Simulation summary

Crystal & Case & Functional & Length of the new Si-Si bond in the product [Å] \\
\hline
hydrogen-passivated Si(100)-2×1 surface with one H bonded to each dimer Si atom & reaction Si-H* + Si3H8 → Si-SiH2(SiH3)* + SiH4 (ligand exchange on a hydrogen-ended surface), lateral cell size 1.18 nm² & r2SCAN+rVV10 & 2.35 \\